Computed values

La2RuN3 (lanthanum ruthenium nitride) (Immm, orthorhombic), (001) surface by r2SCAN => vacuum work function 2.5 eV
intermetallic Fe3CoGa (R-3m, rhombohedral), (11-20) surface by r2SCAN => vacuum work function 4.7 eV
intermetallic Ca2Cd3Sn6 (Cmcm, orthorhombic), (151) surface by r2SCAN => vacuum work function 4.0 eV
intermetallic Fe8Co2Ga (C2/m, monoclinic), (10-1) surface by r2SCAN => vacuum work function 4.5 eV
Ca3Bi2O (Cmcm), (130) surface by r2SCAN+rVV10 => vacuum work function 3.8 eV
Sc2CuSi2 (scandium copper silicide) (P4/mbm, tetragonal), (100) surface by r2SCAN => vacuum work function 3.9 eV
intermetallic LuFe6Sn6 (P6/mmm, hexagonal), (10-11) surface by r2SCAN => vacuum work function 4.4 eV
intermetallic TiCoPt (Cmcm, orthorhombic), (101) surface by r2SCAN => vacuum work function 3.9 eV
Hf3CuSi3 (hafnium copper silicide) (C2/m, monoclinic), (20-1) surface by r2SCAN => vacuum work function 4.5 eV
ScNb2O6 (scandium niobium oxide) (P21/c, monoclinic), (10-1) surface by r2SCAN => vacuum work function 4.4 eV
C14 TiZn2 (P63/mmc), (21-30) surface by PBEsol => vacuum work function 4.2 eV
intermetallic FePt5 (Cmmm, orthorhombic), (151) surface by r2SCAN => vacuum work function 5.3 eV
Mg3GaN (magnesium gallium nitride) (Pm-3m, cubic), (221) surface by r2SCAN => vacuum work function 3.6 eV
intermetallic Hf5AgSn3 (P63/mcm, hexagonal), (10-10) surface by r2SCAN => vacuum work function 4.2 eV
CeN (Fm-3m), (100) surface by LDA => vacuum work function 2.0 eV
intermetallic Ni2MnGa (I4/mmm, tetragonal), (114) surface by r2SCAN => vacuum work function 4.4 eV